First-principles data

TaSeO5 in P1, No. 1, p-type carriers
functional: HSE06 with spin–orbit coupling
remark: The holes are so heavy that they may hop rather than move in bands, which the calculation assumes
thermoelectric power at 900 K and a carrier density of 1e+18 cm⁻³: 800 μV/K
thermoelectric power at 900 K and a carrier density of 1e+19 cm⁻³: 601 μV/K
thermoelectric power at 900 K and a carrier density of 1e+20 cm⁻³: 403 μV/K
thermoelectric power at 900 K and a carrier density of 1e+21 cm⁻³: 201 μV/K

SnS2 in R-3m, No. 166, n-type carriers
functional: r2SCAN with spin–orbit coupling
thermoelectric power at 900 K and a carrier density of 1e+18 cm⁻³: -691 μV/K
thermoelectric power at 900 K and a carrier density of 1e+19 cm⁻³: -492 μV/K
thermoelectric power at 900 K and a carrier density of 1e+20 cm⁻³: -297 μV/K
thermoelectric power at 900 K and a carrier density of 1e+21 cm⁻³: -120 μV/K

Mg2ZnTe3 in Cc, No. 9, p-type carriers
functional: HSE06 with spin–orbit coupling
thermoelectric power at 900 K and a carrier density of 1e+18 cm⁻³: 662 μV/K
thermoelectric power at 900 K and a carrier density of 1e+19 cm⁻³: 464 μV/K
thermoelectric power at 900 K and a carrier density of 1e+20 cm⁻³: 269 μV/K
thermoelectric power at 900 K and a carrier density of 1e+21 cm⁻³: 101 μV/K

gamma-Li2BeSiO4, n-type carriers
functional: HSE06 with spin–orbit coupling
thermoelectric power at 900 K and a carrier density of 1e+18 cm⁻³: -565 μV/K
thermoelectric power at 900 K and a carrier density of 1e+19 cm⁻³: -368 μV/K
thermoelectric power at 900 K and a carrier density of 1e+20 cm⁻³: -181 μV/K

TlTbTe2 in R-3m, No. 166, n-type carriers
functional: DFT-HSE06
thermoelectric power at 900 K and a carrier density of 1e+18 cm⁻³: -605 μV/K
thermoelectric power at 900 K and a carrier density of 1e+19 cm⁻³: -516 μV/K
thermoelectric power at 900 K and a carrier density of 1e+20 cm⁻³: -320 μV/K
thermoelectric power at 900 K and a carrier density of 1e+21 cm⁻³: -129 μV/K

CaZn2F6 in C2/m, No. 12, p-type carriers
functional: r2SCAN with spin–orbit coupling
thermoelectric power at 900 K and a carrier density of 1e+18 cm⁻³: 865 μV/K
thermoelectric power at 900 K and a carrier density of 1e+19 cm⁻³: 667 μV/K
thermoelectric power at 900 K and a carrier density of 1e+20 cm⁻³: 469 μV/K
thermoelectric power at 900 K and a carrier density of 1e+21 cm⁻³: 271 μV/K

cubic BaF2 in Fm-3m, No. 225, n-type carriers
functional: r2SCAN with spin–orbit coupling
thermoelectric power at 900 K and a carrier density of 1e+18 cm⁻³: -588 μV/K
thermoelectric power at 900 K and a carrier density of 1e+19 cm⁻³: -393 μV/K
thermoelectric power at 900 K and a carrier density of 1e+20 cm⁻³: -220 μV/K
thermoelectric power at 900 K and a carrier density of 1e+21 cm⁻³: -140 μV/K

Sr2YAlS5 in Cmc2_1, No. 36, n-type carriers
functional: HSE06 with spin–orbit coupling
thermoelectric power at 900 K and a carrier density of 1e+18 cm⁻³: -573 μV/K
thermoelectric power at 900 K and a carrier density of 1e+19 cm⁻³: -376 μV/K
thermoelectric power at 900 K and a carrier density of 1e+20 cm⁻³: -189 μV/K
thermoelectric power at 900 K and a carrier density of 1e+21 cm⁻³: -52 μV/K

Ta2O5 in Pmma, No. 51, n-type carriers
functional: r2SCAN with spin–orbit coupling
thermoelectric power at 900 K and a carrier density of 1e+18 cm⁻³: -644 μV/K
thermoelectric power at 900 K and a carrier density of 1e+19 cm⁻³: -447 μV/K
thermoelectric power at 900 K and a carrier density of 1e+20 cm⁻³: -258 μV/K
thermoelectric power at 900 K and a carrier density of 1e+21 cm⁻³: -116 μV/K

NaBeSb in P63/mmc, holes
functional: HSE06 with spin–orbit coupling
thermoelectric power at 900 K and a carrier density of 1e+18 cm⁻³: 578 μV/K
thermoelectric power at 900 K and a carrier density of 1e+19 cm⁻³: 384 μV/K
thermoelectric power at 900 K and a carrier density of 1e+20 cm⁻³: 201 μV/K
thermoelectric power at 900 K and a carrier density of 1e+21 cm⁻³: 100 μV/K

C4H14CaN2O7 in P-1, No. 2, p-type carriers
functional: r2SCAN with spin–orbit coupling
thermoelectric power at 900 K and a carrier density of 1e+18 cm⁻³: 771 μV/K
thermoelectric power at 900 K and a carrier density of 1e+19 cm⁻³: 572 μV/K
thermoelectric power at 900 K and a carrier density of 1e+20 cm⁻³: 374 μV/K
thermoelectric power at 900 K and a carrier density of 1e+21 cm⁻³: 174 μV/K

BaLaAgTe2Se in Cmcm, No. 63, n-type carriers
functional: HSE06 with spin–orbit coupling
thermoelectric power at 900 K and a carrier density of 1e+18 cm⁻³: -566 μV/K
thermoelectric power at 900 K and a carrier density of 1e+19 cm⁻³: -369 μV/K
thermoelectric power at 900 K and a carrier density of 1e+20 cm⁻³: -184 μV/K
thermoelectric power at 900 K and a carrier density of 1e+21 cm⁻³: -60 μV/K

theta-Al2O3 in C2/m, electrons
functional: HSE06 with spin–orbit coupling
thermoelectric power at 900 K and a carrier density of 1e+18 cm⁻³: -515 μV/K
thermoelectric power at 900 K and a carrier density of 1e+19 cm⁻³: -319 μV/K
thermoelectric power at 900 K and a carrier density of 1e+20 cm⁻³: -140 μV/K

Bi3InS6 in Cmc2_1, No. 36, p-type carriers
functional: r2SCAN with spin–orbit coupling
remark: The undoped crystal's own electrons and holes change the coefficient by 10 μV/K or more up to 10¹⁸ per cm³ at 900 K, and the second set's often at heavier doping and lower temperature too. Those values hang on the gap, and on giving electrons and holes the same relaxation time. r2SCAN usually makes a gap too narrow. HSE06 gives these bands a gap of 1.46 eV
thermoelectric power at 900 K and a carrier density of 1e+18 cm⁻³: 498 μV/K
thermoelectric power at 900 K and a carrier density of 1e+19 cm⁻³: 594 μV/K
thermoelectric power at 900 K and a carrier density of 1e+20 cm⁻³: 400 μV/K
thermoelectric power at 900 K and a carrier density of 1e+21 cm⁻³: 202 μV/K

CuAu-ordered InAlAs2, n-type carriers
functional: r2SCAN with spin–orbit coupling
thermoelectric power at 900 K and a carrier density of 1e+18 cm⁻³: -376 μV/K
thermoelectric power at 900 K and a carrier density of 1e+19 cm⁻³: -206 μV/K
thermoelectric power at 900 K and a carrier density of 1e+20 cm⁻³: -148 μV/K

La3PtGa5O14 in P321, No. 150, n-type carriers
functional: HSE06 with spin–orbit coupling
remark: The electrons are so heavy that they may hop rather than move in bands, which the calculation assumes
thermoelectric power at 900 K and a carrier density of 1e+18 cm⁻³: -800 μV/K
thermoelectric power at 900 K and a carrier density of 1e+19 cm⁻³: -601 μV/K
thermoelectric power at 900 K and a carrier density of 1e+20 cm⁻³: -403 μV/K
thermoelectric power at 900 K and a carrier density of 1e+21 cm⁻³: -203 μV/K